Calculated properties

r2SCAN gives SiCP2 [P2/m] a computed energy gap of 0.00 eV.

HSE06 gives B4BiAsSb2 [#38] a computed energy gap of 1.04 eV.

LDA predicts that C16H4I4N4 [#2] (at 1.5 GPa) has a computed energy gap of 1.13 eV.

HSE06 gives Ga3As2Sb [#71] (on the lattice of In3As2Sb) a computed energy gap of 0.00 eV.